| formula | symmetry | system | functional | remark | result |
|---|---|---|---|---|---|
| monoclinic SnWMoSe5S | Cm | - | SOGGA | doubtful: it includes the strain energy of another functional's geometry | mixing energy relative to SnWMoS6 and SnWMoSe6 in the Cm structure -8.875 meV per atom |
| rhombohedral Rh3Co4 | R-3m | (11-20) facet, 6.5 Å film | r2SCAN meta-GGA | - | γ_surf 2.30 J/m2 |
| rhombohedral MgHfO3 | R-3 | (10-11) facet, 13.1 Å film | DFT-LDA | - | IP 6.61 eV |
| rhombohedral InAlO3 | R3 | point defect Zn_Al (site 2 of 2), 1 in 8 | PBE0 | - | theoretical width of the largest electronic gap close to EF 3.417 eV; cell spin magnetic moment 1 μ_B; maximum spin magnetic moment on a single atom 0.158 μ_B |
| monoclinic SbP5 | Cm | point defect Ge_P (site 2 of 5), 1 in 30 | HSE06+D3(BJ) | doubtful: it includes the strain energy of another functional's geometry | substitutional energy -0.09 eV |
| trigonal TiV2MoN4 | P3m1 | neutral point defect Vac_N (next to 3 Mo and 3 V), 32-atom cell, from the pure elements | PET-OMat-S (machine-learned potential) | - | E_f 2.19 eV |
| orthorhombic CdZn2STe2 | Imm2 | (100) facet, 12.6 Å film | r2SCAN meta-GGA | - | IP 5.51 eV |
| orthorhombic FeCo2SiGe | Pmma | - | OFR2 | - | DOS within ~0.4 eV of EF 0.742 states/eV per atom; spin polarization around the Fermi energy -23.02 %; maximum spin magnetic moment on a single atom 2.214 μ_B |
| trigonal MoP | P3m1 | point defect Gd_Mo, 1 in 18 | HSE06 hybrid DFT | - | substitutional energy 1.18 eV |
| TaRh3 | - | slab cut parallel to the (0001) plane, about 11 Å thick, with Ni for the outermost Rh | r2SCAN meta-GGA | - | DOS within ~0.2 eV of EF 0.835 states/eV per atom |
| TiTa2Ge2 | P4/mbm | (100) surface, 13.4 Å film | HSEsol | - | theoretical E_gap 0.00 eV |
| orthorhombic Ru2PtAl3 | Cmmm | point defect Ni_Al (14-fold site), 1 in 12 | GAM | doubtful: it includes the strain energy of another functional's geometry | substitutional energy 2.12 eV |